Calculated properties

formula & space group & functional & result \\
\hline
Pt3Ga & No. 127 & DFT-r2SCAN & Im ε_inter at ħω = 3 eV 16; Im ε_inter at ħω = 5 eV 7.0 \\
Li6CdTl5 & No. 71 & DFT-r2SCAN & Im ε_inter at ħω = 3 eV 3.0; Im ε_inter at ħω = 5 eV 3.9 \\
IrVSe4 & Cm & r2SCAN+rVV10 & Im ε_inter at ħω = 3 eV 15; Im ε_inter at ħω = 5 eV 7.9 \\
Sc2NiGe2 & No. 127 & DFT-r2SCAN & Im ε_inter at ħω = 3 eV 13; Im ε_inter at ħω = 5 eV 9.2 \\
ordered NiGa0.25Al0.75 & No. 123 & DFT-r2SCAN & Im ε_inter at ħω = 3 eV 11; Im ε_inter at ħω = 5 eV 8.2 \\
Sc5Rh4Au & No. 123 & DFT-r2SCAN & Im ε_inter at ħω = 0.5 eV 84; Im ε_inter at ħω = 0.75 eV 54; Im ε_inter at ħω = 1 eV 32; Im ε_inter at ħω = 1.25 eV 24; Im ε_inter at ħω = 1.5 eV 16; Im ε_inter at ħω = 2 eV 7.6 \\
Pd2Pt2Cu5 & P-1 & DFT-r2SCAN & Im ε_inter at ħω = 0.5 eV 75; Im ε_inter at ħω = 0.75 eV 48; Im ε_inter at ħω = 1 eV 43; Im ε_inter at ħω = 1.25 eV 37; Im ε_inter at ħω = 1.5 eV 31; Im ε_inter at ħω = 2 eV 20 \\
Ca2AuZn4Si3 & No. 115 & DFT-r2SCAN & Im ε_inter at ħω = 0.5 eV 22; Im ε_inter at ħω = 0.75 eV 19; Im ε_inter at ħω = 1 eV 19; Im ε_inter at ħω = 1.25 eV 14; Im ε_inter at ħω = 1.5 eV 14; Im ε_inter at ħω = 2 eV 15 \\
Ca3Pt2Ga3 & Cmcm & DFT-r2SCAN & Im ε_inter at ħω = 3 eV 8.6; Im ε_inter at ħω = 5 eV 6.2 \\
ScHfC & No. 59 & DFT-r2SCAN & Im ε_inter at ħω = 3 eV 7.5; Im ε_inter at ħω = 5 eV 8.6 \\
NiPdB & No. 11 & DFT-r2SCAN & Im ε_inter at ħω = 0.5 eV 49; Im ε_inter at ħω = 0.75 eV 34; Im ε_inter at ħω = 1 eV 33; Im ε_inter at ħω = 1.25 eV 26; Im ε_inter at ħω = 1.5 eV 23; Im ε_inter at ħω = 2 eV 19 \\
Ca2Ag3AlGe4 & No. 115 & DFT-r2SCAN & Im ε_inter at ħω = 3 eV 19; Im ε_inter at ħω = 5 eV 5.9 \\